formula  symmetry  system  theory  remark  result
cadmium mercury zinc selenide (CdHgZn3Se5)  Imm2, no. 44  -  DFT (PBEsol)  -  speed of sound (shear waves, polycrystal) 1.883 km s⁻¹; Debye characteristic temperature from elastic data 216.3 K
InGa6P7  P1  Zn substituting for Ga (site 2 of 3), 1 in 12  SevenNet-0 (machine-learned potential)  -  energy of substitution 0.45 eV
Li8TeSe3O16  P2, no. 3  neutral Li monovacancy (site 2 of 5), 28-atom cell  WC  -  total spin moment ms of the cell 1 μB; maximum spin magnetic moment on a single atom 0.365 μB
Co2La2Ge2N  C2/m, no. 12  (010) surface plane, 7.9 Å film  DFT (PBEsol)  -  work function 3.71 eV
lanthanum iridium germanide (LaIr4Ge6)  I-42m, no. 121  (001) surface plane, 4.5 Å film  optB88-vdW  -  work function 4.78 eV
Ag2S3  Fdd2  -  hybrid DFT (HSE06)  -  calculated widest gap in the density of states around EF 1.964 eV; calculated HOMO-LUMO energy gap ΔEHL 1.964 eV
Mn-Pd-Cu compound MnPd4Cu4  I4/mmm, no. 139  -  DFT-LDA  -  density of states N(E) averaged over approximately EF ± 0.2 eV 0.426 states/eV per atom; spin polarization near EF -1.21 %; maximum spin magnetic moment on a single atom 3.507 μB
Ag-Cu compound Ag3Cu  -  (0001)-oriented film, about 9 Å thick  DFT (PBEsol)  -  work function 4.66 eV
Sn2S2SeTe  Pm, no. 6  -  HSE06+D3(BJ)  -  calculated band-gap energy 0.47 eV
Zr3HfSiC2  Cmcm, no. 63  -  DFT (r2SCAN)  -  density 7.476 g/cm3; mean nearest-neighbour (NN) spacing 2.357 angstrom; a-axis lattice constant 3.422 angstrom; lattice constant b 11.26 angstrom; c-axis lattice parameter 11.63 angstrom; avg. distance from Zr to its 2 NNs 2.337 angstrom
double perovskite MoCoBa2O6  -  W dopant on a Mo site, 1 in 4  DFT (PBEsol)  -  density of states N(E) averaged over approximately EF ± 0.4 eV 0.336 states/eV per atom; spin polarization near EF -85.64 %; total spin moment ms of the cell 12 μB; maximum spin magnetic moment on a single atom 2.601 μB
Sc2CrC2  C2/m  (001) surface, 22.0 Å film  DFT (r2SCAN)  -  density of states N(E) averaged over approximately EF ± 0.2 eV 0.593 states/eV per atom
NiAl4  I4/mmm  (110) surface, 3.9 Å film  DFT (r2SCAN)  -  mean nearest-neighbour (NN) spacing 2.544 angstrom; height difference between the highest and lowest nuclei in the film 2.117 angstrom; smallest interatomic separation 2.415 angstrom
Ti-W-Ru compound Ti5WRu4  P4/mmm, no. 123  neutral Ti-on-W antisite defect, 40-atom cell, from the pure elements  hybrid DFT (HSE06)  doubtful: it includes the strain energy of another functional's geometry  E_f -0.17 eV
Zn2BeSTe2  P6_3mc, no. 186  (10-10) surface plane, 10.4 Å film  SOGGA  -  E_vac − E_VBM 4.92 eV
TaNi4Cu  F-43m  -  MS-PBEl  -  density of states N(E) averaged over approximately EF ± 0.4 eV 0.698 states/eV per atom
tantalum tungsten carbide (Ta5WC6)  C2/m, no. 12  Si dopant on a C site (next to 4 Ta and 2 W), 1 in 18  r2SCAN+SOC  -  density of states N(E) averaged over approximately EF ± 0.4 eV 0.339 states/eV per atom
V-Mo-Al compound V6MoAl  Amm2, no. 38  Ni dopant on an Al site, 1 in 4  HISS  -  density of states N(E) averaged over approximately EF ± 0.4 eV 0.632 states/eV per atom
alpha-Cs3Sb2Cl9  P-3m1  Cd substituting for Sb, 25% Cd  WC  doubtful  total spin moment ms of the cell 0.001 μB; maximum spin magnetic moment on a single atom 0.000 μB
cesium scandium sulfide (CsScS2)  P6_3/mmc, no. 194  (11-20) surface plane, 7.7 Å film  HISS  -  electron affinity (EA) 1.34 eV
Sc-In-Al compound Sc5In2Al  I4/mmm, no. 139  (100) surface plane, 8.9 Å film  HISS  -  calculated band-gap energy 0.00 eV
Y-Sc-Ir-Zn compound YScIrZn  -  (110)-oriented film, about 10 Å thick, with Hf for the outermost Sc  DFT (r2SCAN)  -  density of states N(E) averaged over approximately EF ± 0.2 eV 0.686 states/eV per atom
yttrium gold telluride (Y7Au2Te2)  Imm2, no. 44  neutral Y monovacancy (next to 3 Te), 33-atom cell, from the pure elements  DFT (PBEsol)  -  E_f 2.25 eV
Cr-Cu-Al compound CrCuAl  P4/nmm, no. 129  (100) surface plane, 8.8 Å film  DFT (r2SCAN)  -  mean nearest-neighbour (NN) spacing 2.396 angstrom; height difference between the highest and lowest nuclei in the film 7.446 angstrom; smallest interatomic separation 2.169 angstrom